DFT results

formula; case; method; LDA energy above the lower-energy polymorph in the trial report [meV atom⁻¹]
L21 YPd2In; compare: structure; LDA against the same structure; 7